DFT results

We ran HSE06 hybrid DFT on the point defect Sr(Si) in beta-Si3N4 (-2 charge state, Sr relaxes to an interstitial-like position next to the vacated site) (remark: its small supercell probably lowers the symmetry) and found that its closest Sr···N contact distance among N atoms adjacent to Sr or to its site before relaxation is 2.33 Å, its stretching constant k(Sr–N) for the nearest N among atoms neighboring Sr or its starting site is 6.3 eV/Å², its interatomic distance from Sr to each of its 2nd to 3rd nearest N among the neighbours of Sr and of its original site is 2.46 Å, its Sr–N stretching force constant for the 2nd to 3rd nearest N atoms among the neighbors of Sr and of its initial site is 3.0 eV/Å², its 4th shortest Sr···N contact distance among N atoms adjacent to Sr or to its initial position is 2.50 Å and its stretching constant k(Sr–N) for the 4th nearest N among atoms neighboring Sr or its starting site is 2.9 eV/Å².